Simulation summary

Calculations on rhombohedral La₇IrI₁₂ (space group No. 148) with r²SCAN+rVV10 yield a La 5d PDOS per atom integrated over occupied states of 2.0, a La 4f PDOS per atom integrated over occupied states of 0.2, a barycentre of the filled part of the La 4f band referenced to the valence band edge Ev of -2.82 eV, an Ir 5d PDOS per atom integrated over occupied states of 7.7, a barycentre of the filled part of the Ir 5d band referenced to the valence band edge Ev of -3.03 eV and an I 5p PDOS per atom integrated over occupied states of 5.3.
Calculations on orthorhombic Ba₄Pt₃Ge (space group No. 25) with r2SCAN yield a Ba 5p PDOS per atom integrated over occupied states of 6.0, an occupied Ba 5p band center relative to the Fermi level of -13.83 eV, a Pt 5d PDOS per atom integrated over occupied states of 9.4, an occupied Pt 5d band center relative to the Fermi level of -2.65 eV, a Ge 4s PDOS per atom integrated over occupied states of 1.7 and an occupied Ge 4s band center relative to the Fermi level of -8.16 eV.
Calculations on orthorhombic C₄H₁₁NO₂S (space group No. 31) with r²SCAN+rVV10 yield a N 2p PDOS per atom integrated over occupied states of 4.3, a barycentre of the filled part of the N 2p band referenced to the valence band edge Ev of -3.99 eV, a S 3p PDOS per atom integrated over occupied states of 1.7 and a barycentre of the filled part of the S 3p band referenced to the valence band edge Ev of -6.26 eV.
With r2SCAN, we obtain for Ba6Zn5Ga (space group Cmmm) a Ga 4p PDOS per atom integrated over occupied states of 3.2 and an occupied Ga 4p band center relative to the Fermi level of -0.82 eV.
With r2SCAN, we obtain for monoclinic MgNi₃Al₉ (space group No. 12) a Ni 3d PDOS per atom integrated over occupied states of 8.9, an occupied Ni 3d band center relative to the Fermi level of -2.61 eV, an Al 3p PDOS per atom integrated over occupied states of 2.4 and an occupied Al 3p band center relative to the Fermi level of -4.38 eV.
Calculations on monoclinic C₁₃H₁₁Cl₂N₂Sb (space group No. 11) with r²SCAN+rVV10 yield a Sb 5s PDOS per atom integrated over occupied states of 1.8, a barycentre of the filled part of the Sb 5s band referenced to the valence band edge Ev of -6.71 eV, a Sb 5p PDOS per atom integrated over occupied states of 1.9, a barycentre of the filled part of the Sb 5p band referenced to the valence band edge Ev of -2.63 eV, a Cl 3p PDOS per atom integrated over occupied states of 5.6 and a barycentre of the filled part of the Cl 3p band referenced to the valence band edge Ev of -1.47 eV.
Calculations on monoclinic CuMnPtO₆ (space group No. 15) with r²SCAN+U yield a Cu 3d PDOS per atom integrated over occupied states of 9.1, an occupied Cu 3d band center relative to the Fermi level of -3.95 eV, a Mn 3d PDOS per atom integrated over occupied states of 4.8, an occupied Mn 3d band center relative to the Fermi level of -4.40 eV, a Pt 5d PDOS per atom integrated over occupied states of 7.3 and an occupied Pt 5d band center relative to the Fermi level of -4.78 eV.
Calculations on tetragonal La₅Ru₂Pt (space group No. 140) with r2SCAN yield a Pt 5d PDOS per atom integrated over occupied states of 9.0 and an occupied Pt 5d band center relative to the Fermi level of -3.05 eV.
With r²SCAN+rVV10, we obtain for monoclinic At₂Br (space group No. 5) an At 6p PDOS per atom integrated over occupied states of 4.9, a barycentre of the filled part of the At 6p band referenced to the valence band edge Ev of -1.93 eV, a Br 4p PDOS per atom integrated over occupied states of 5.2 and a barycentre of the filled part of the Br 4p band referenced to the valence band edge Ev of -2.61 eV.
Calculations on tetragonal ZrAu₅Zn₄ (space group No. 123) with r2SCAN yield a Zr 4d PDOS per atom integrated over occupied states of 3.2, an occupied Zr 4d band center relative to the Fermi level of -2.35 eV, an Au 5d PDOS per atom integrated over occupied states of 9.7, an occupied Au 5d band center relative to the Fermi level of -5.11 eV, a Zn 3d PDOS per atom integrated over occupied states of 10 and an occupied Zn 3d band center relative to the Fermi level of -7.87 eV.
Calculations on monoclinic V₃CrIr₆ (space group No. 11) with r2SCAN yield a V 3d PDOS per atom integrated over occupied states of 3.9, an occupied V 3d band center relative to the Fermi level of -2.09 eV, a Cr 3d PDOS per atom integrated over occupied states of 5.0, an occupied Cr 3d band center relative to the Fermi level of -2.21 eV, an Ir 5d PDOS per atom integrated over occupied states of 7.9 and an occupied Ir 5d band center relative to the Fermi level of -3.58 eV.
With r²SCAN+U, we obtain for BaCoP2O7 (space group P-1) a Ba 5p PDOS per atom integrated over occupied states of 6.0, a barycentre of the filled part of the Ba 5p band referenced to the valence band edge Ev of -10.52 eV, a Co 3d PDOS per atom integrated over occupied states of 7.2, a barycentre of the filled part of the Co 3d band referenced to the valence band edge Ev of -2.29 eV, a P 3p PDOS per atom integrated over occupied states of 1.1 and a barycentre of the filled part of the P 3p band referenced to the valence band edge Ev of -5.64 eV.
Calculations on orthorhombic Ca₃Au₂Zn (space group No. 62) with r2SCAN yield an Au 5d PDOS per atom integrated over occupied states of 9.8, an occupied Au 5d band center relative to the Fermi level of -4.83 eV, a Zn 3d PDOS per atom integrated over occupied states of 10 and an occupied Zn 3d band center relative to the Fermi level of -7.73 eV.
Calculations on C28H32CdN2O4P2S4 (space group P-1) with r²SCAN+rVV10 yield a S 3p PDOS per atom integrated over occupied states of 4.7 and a barycentre of the filled part of the S 3p band referenced to the valence band edge Ev of -1.72 eV.
Calculations on trigonal La₂Al₇ (space group No. 164) with r2SCAN yield a La 5d PDOS per atom integrated over occupied states of 2.4, an occupied La 5d band center relative to the Fermi level of -2.31 eV, a La 4f PDOS per atom integrated over occupied states of 0.2, an occupied La 4f band center relative to the Fermi level of -1.50 eV, an Al 3p PDOS per atom integrated over occupied states of 2.1 and an occupied Al 3p band center relative to the Fermi level of -3.22 eV.
With r2SCAN, we obtain for orthorhombic TlAc₃O₆ (space group No. 36) a Tl 6s PDOS per atom integrated over occupied states of 0.8, a barycentre of the filled part of the Tl 6s band referenced to the valence band edge Ev of -5.06 eV, a Tl 6p PDOS per atom integrated over occupied states of 0.8, a barycentre of the filled part of the Tl 6p band referenced to the valence band edge Ev of -2.14 eV, an Ac 6d PDOS per atom integrated over occupied states of 1.1 and a barycentre of the filled part of the Ac 6d band referenced to the valence band edge Ev of -1.69 eV.
Calculations on Au8Ge2Bi (space group C2/m) with r2SCAN yield a Bi 6s PDOS per atom integrated over occupied states of 2.0, an occupied Bi 6s band center relative to the Fermi level of -11.09 eV, a Bi 6p PDOS per atom integrated over occupied states of 3.2 and an occupied Bi 6p band center relative to the Fermi level of -3.50 eV.
Calculations on tetragonal Ca₂Ag₄ZnAl₃ (space group No. 115) with r2SCAN yield an Ag 4d PDOS per atom integrated over occupied states of 9.8, an occupied Ag 4d band center relative to the Fermi level of -5.52 eV, a Zn 3d PDOS per atom integrated over occupied states of 10, an occupied Zn 3d band center relative to the Fermi level of -7.49 eV, an Al 3p PDOS per atom integrated over occupied states of 2.8 and an occupied Al 3p band center relative to the Fermi level of -2.42 eV.
With r2SCAN, we obtain for monoclinic Cu₂Au₂Ga (space group No. 15) a Cu 3d PDOS per atom integrated over occupied states of 9.8, an occupied Cu 3d band center relative to the Fermi level of -2.90 eV, an Au 5d PDOS per atom integrated over occupied states of 9.7, an occupied Au 5d band center relative to the Fermi level of -5.15 eV, a Ga 4s PDOS per atom integrated over occupied states of 1.4 and an occupied Ga 4s band center relative to the Fermi level of -7.06 eV.
Calculations on orthorhombic Cs₂Ag₂TiSe₄ (space group No. 21) with r²SCAN+rVV10 yield a Cs 5p PDOS per atom integrated over occupied states of 6.0, a barycentre of the filled part of the Cs 5p band referenced to the valence band edge Ev of -8.51 eV, an Ag 4d PDOS per atom integrated over occupied states of 9.8, a barycentre of the filled part of the Ag 4d band referenced to the valence band edge Ev of -3.67 eV, a Ti 3d PDOS per atom integrated over occupied states of 2.8 and a barycentre of the filled part of the Ti 3d band referenced to the valence band edge Ev of -2.18 eV.
With r²SCAN+rVV10, we obtain for triclinic C₁₆H₁₂Cl₂O₂S (space group No. 2) a S 3p PDOS per atom integrated over occupied states of 2.8, a barycentre of the filled part of the S 3p band referenced to the valence band edge Ev of -5.31 eV, a Cl 3p PDOS per atom integrated over occupied states of 5.1 and a barycentre of the filled part of the Cl 3p band referenced to the valence band edge Ev of -3.37 eV.
Calculations on orthorhombic SrMgAuZn₂ (space group No. 44) with r2SCAN yield an Au 5d PDOS per atom integrated over occupied states of 9.8, an occupied Au 5d band center relative to the Fermi level of -4.94 eV, a Zn 3d PDOS per atom integrated over occupied states of 10 and an occupied Zn 3d band center relative to the Fermi level of -7.41 eV.
Calculations on orthorhombic WFeB₃ (space group No. 63) with r2SCAN yield a W 5d PDOS per atom integrated over occupied states of 4.9, an occupied W 5d band center relative to the Fermi level of -5.05 eV, a Fe 3d PDOS per atom integrated over occupied states of 6.8, an occupied Fe 3d band center relative to the Fermi level of -2.78 eV, a B 2p PDOS per atom integrated over occupied states of 2.6 and an occupied B 2p band center relative to the Fermi level of -6.71 eV.
Calculations on Li4Mn3Fe3Te2O16 (space group Cm) with r²SCAN+U yield a Te 5p PDOS per atom integrated over occupied states of 1.3, a barycentre of the filled part of the Te 5p band referenced to the valence band edge Ev of -7.42 eV, an O 2p PDOS per atom integrated over occupied states of 5.1 and a barycentre of the filled part of the O 2p band referenced to the valence band edge Ev of -4.61 eV.
Calculations on orthorhombic Ba₂Sr₆MnTi₇O₂₂ (space group No. 35) with r²SCAN+U yield a Ba 5p PDOS per atom integrated over occupied states of 5.9, a barycentre of the filled part of the Ba 5p band referenced to the valence band edge Ev of -12.11 eV, a Mn 3d PDOS per atom integrated over occupied states of 5.2, a barycentre of the filled part of the Mn 3d band referenced to the valence band edge Ev of -3.33 eV, a Ti 3d PDOS per atom integrated over occupied states of 2.0 and a barycentre of the filled part of the Ti 3d band referenced to the valence band edge Ev of -4.82 eV.
With r2SCAN, we obtain for monoclinic CaLa₃Ir (space group No. 5) a La 5d PDOS per atom integrated over occupied states of 2.3, an occupied La 5d band center relative to the Fermi level of -1.45 eV, a La 4f PDOS per atom integrated over occupied states of 0.1, an occupied La 4f band center relative to the Fermi level of -1.87 eV, an Ir 5d PDOS per atom integrated over occupied states of 8.0 and an occupied Ir 5d band center relative to the Fermi level of -2.95 eV.
With r2SCAN, we obtain for orthorhombic Nb₆Mn₅Fe (space group No. 71) a Nb 4d PDOS per atom integrated over occupied states of 4.3, an occupied Nb 4d band center relative to the Fermi level of -2.76 eV, a Mn 3d PDOS per atom integrated over occupied states of 5.9, an occupied Mn 3d band center relative to the Fermi level of -1.90 eV, a Fe 3d PDOS per atom integrated over occupied states of 6.8 and an occupied Fe 3d band center relative to the Fermi level of -2.16 eV.
Calculations on orthorhombic CsSrCrF₆ (space group No. 74) with r²SCAN+U yield a Cs 5p PDOS per atom integrated over occupied states of 6.0, a barycentre of the filled part of the Cs 5p band referenced to the valence band edge Ev of -5.99 eV, a Cr 3d PDOS per atom integrated over occupied states of 3.9, a barycentre of the filled part of the Cr 3d band referenced to the valence band edge Ev of -2.12 eV, a F 2p PDOS per atom integrated over occupied states of 5.7 and a barycentre of the filled part of the F 2p band referenced to the valence band edge Ev of -3.26 eV.
With r²SCAN+rVV10, we obtain for triclinic PuHBr₄ (space group No. 2) a Pu 6d PDOS per atom integrated over occupied states of 1.8, a Pu 5f PDOS per atom integrated over occupied states of 5.3, a barycentre of the filled part of the Pu 5f band referenced to the valence band edge Ev of -0.65 eV, a H 1s PDOS per atom integrated over occupied states of 0.6, a barycentre of the filled part of the H 1s band referenced to the valence band edge Ev of -6.29 eV and a Br 4p PDOS per atom integrated over occupied states of 5.2.
With r²SCAN+rVV10, we obtain for rhombohedral NbHTeS (space group No. 160) a Nb 4d PDOS per atom integrated over occupied states of 4.1, a H 1s PDOS per atom integrated over occupied states of 1.0, a barycentre of the filled part of the H 1s band referenced to the valence band edge Ev of -5.91 eV, a Te 5s PDOS per atom integrated over occupied states of 1.8, a barycentre of the filled part of the Te 5s band referenced to the valence band edge Ev of -10.91 eV and a Te 5p PDOS per atom integrated over occupied states of 4.0.
Calculations on tetragonal ZrTi₂Pd₄Sb₄ (space group No. 121) with r2SCAN yield a Zr 4d PDOS per atom integrated over occupied states of 3.0, a barycentre of the filled part of the Zr 4d band referenced to the valence band edge Ev of -2.32 eV, a Ti 3d PDOS per atom integrated over occupied states of 2.8, a barycentre of the filled part of the Ti 3d band referenced to the valence band edge Ev of -1.75 eV, a Pd 4d PDOS per atom integrated over occupied states of 9.2 and a barycentre of the filled part of the Pd 4d band referenced to the valence band edge Ev of -3.82 eV.
With r²SCAN+U+rVV10, we obtain for triclinic Yb₂Cu₃(TeO₃)₄Cl₄ (space group No. 2) an O 2p PDOS per atom integrated over occupied states of 5.0 and a barycentre of the filled part of the O 2p band referenced to the valence band edge Ev of -2.93 eV.